[r2SCAN meta-GGA] CuCa2PbSi2O8 (P-3m1, no. 164): formation energy = -2.5 eV/atom
[r2SCAN meta-GGA] AgCa2LiCl6 (R3, no. 146), at 2 GPa (remark: doubtful): hole mass (harmonic mean over directions) = 3.963 m_e
[HSE06 hybrid DFT] Pd2CaGeSi (P4/nmm, no. 129): bulk modulus = 103 GPa
[Stillinger-Weber (force field)] ordered Cd0.4Hg0.4Zn0.2Se (I-4m2, no. 119), +1% uniaxial strain along [001]: energy relative to the unstrained cell = 0.449 meV/atom, uniaxial stress, positive in tension = 0.539 GPa